Simulation summary

Q: What does PBE+D3(BJ) give for an isolated sheet of ordered GaSe0.25S0.75 (Cm) (2 layers)?
A: The conduction-band effective mass is 0.19 m_0.